{"formula": "ScPt6Al", "sg": "P4/mmm, #123", "xc": "DFT (r2SCAN)", "real permittivity ε′ at 633 nm": 9.5, "dielectric loss factor ε″ at 633 nm wavelength": 29}
{"formula": "YAu5Al2", "sg": "Immm, #71", "xc": "DFT (r2SCAN)", "real permittivity ε′ at 633 nm": -15, "dielectric loss factor ε″ at 633 nm wavelength": 15}
{"formula": "Ca3NiAl3Ge2", "sg": "P-62m, #189", "xc": "DFT (r2SCAN)", "real permittivity ε′ at 633 nm": 8.0, "dielectric loss factor ε″ at 633 nm wavelength": 27}
{"formula": "ScPd14Ga", "sg": "P4/mmm, #123", "xc": "DFT (r2SCAN)", "real permittivity ε′ at 633 nm": -9.9, "dielectric loss factor ε″ at 633 nm wavelength": 19}
{"formula": "Pr4C2Cl5", "sg": "Immm, #71", "xc": "DFT (r2SCAN)", "real permittivity ε′ at 633 nm": 9.2, "dielectric loss factor ε″ at 633 nm wavelength": 4.6}
{"formula": "BaRh4Sn6", "sg": "I-42m, #121", "xc": "DFT (r2SCAN)", "real permittivity ε′ at 633 nm": 14, "dielectric loss factor ε″ at 633 nm wavelength": 24}
{"formula": "Mg2PtAu", "sg": "P4/mmm, #123", "xc": "DFT (r2SCAN)", "real permittivity ε′ at 633 nm": -18, "dielectric loss factor ε″ at 633 nm wavelength": 16}
{"formula": "BaPd2Si", "sg": "Pmmn, #59", "xc": "DFT (r2SCAN)", "real permittivity ε′ at 633 nm": -2.5, "dielectric loss factor ε″ at 633 nm wavelength": 11}
{"formula": "Pd4PtAg3", "sg": "C2/m, #12", "xc": "DFT (r2SCAN)", "real permittivity ε′ at 633 nm": -11, "dielectric loss factor ε″ at 633 nm wavelength": 17}
{"formula": "Ta2NbRu", "sg": "P4/mmm, #123", "xc": "DFT (r2SCAN)", "real permittivity ε′ at 633 nm": 0.57, "dielectric loss factor ε″ at 633 nm wavelength": 39}
{"formula": "YRh4Zn8", "sg": "I4/mmm, #139", "xc": "DFT (r2SCAN)", "real permittivity ε′ at 633 nm": -2.9, "dielectric loss factor ε″ at 633 nm wavelength": 11}
{"formula": "PtAuZn2", "sg": "Pmm2, #25", "xc": "DFT (r2SCAN)", "real permittivity ε′ at 633 nm": -11, "dielectric loss factor ε″ at 633 nm wavelength": 9.9}
{"formula": "Ca2Cu5Au12", "sg": "R-3m, #166", "xc": "DFT (r2SCAN)", "real permittivity ε′ at 633 nm": -10, "dielectric loss factor ε″ at 633 nm wavelength": 8.4}
{"formula": "MgHf2Pd9", "sg": "P4/mmm, #123", "xc": "DFT (r2SCAN)", "real permittivity ε′ at 633 nm": 20, "dielectric loss factor ε″ at 633 nm wavelength": 32}
{"formula": "SnNbSe2", "sg": "P-6m2, #187", "xc": "DFT (r2SCAN)", "real permittivity ε′ at 633 nm": 1.1, "dielectric loss factor ε″ at 633 nm wavelength": 11}
{"formula": "Ba2MgAu4Ga3", "sg": "P-4m2, #115", "xc": "DFT (r2SCAN)", "real permittivity ε′ at 633 nm": -9.7, "dielectric loss factor ε″ at 633 nm wavelength": 21}